## InZnAsSe (R3m, no. 160)
SevenNet-0 (machine-learned potential) results
B_0: 46 GPa